Compound, Symmetry, Case, Functional, Remark, Calculated energy gap [eV], experiment
Hg3Sn2Se2Te3, R3m, -, HISS, -, 0.00, -
Fe3InAl2, P4/mmm, -, HSE06, doubtful: the cell isn't fully relaxed, 0.00, -
Ba2Sr2Pd, P4/mmm, -, AM05, -, 0.00, -
Rb2CdF2Cl2, I4/mmm, at 4.5 GPa, DD-RSH-CAM+SOC, -, 8.14, -
K2CN2, C2/m, -, HSE06, -, 4.47, -
HgGa4P4Se, R3m, -0.75% biaxial strain in the (0001) plane, PBEsol, -, 0.75, -
inverse Heusler Fe2CoSi, -, "+1.5% biaxial strain in the (001) plane, other dimensions held", HISS, -, 0.00, -
In4AlGaP2As4, Cm, -, HSE06, -, 0.96, -
TiCo2Pt, P4/mmm, -0.75% biaxial strain in the (001) plane, r2SCAN, doubtful, 0.00, -
NiCo2Sn2, P3m1, -, HSE03, -, 0.00, -
Au3Cu, I4/mmm, "+2.4% biaxial strain in the (100) plane, other dimensions held", r2SCAN, -, 0.00, "unstrained Au3Cu (ordered L1_2, Pm-3m): band gap = 0 eV (metallic, no gap)"
Ti2CN4, P-3m1, on the lattice of Hf2CN4, DD-RSH-CAM, -, 1.82, -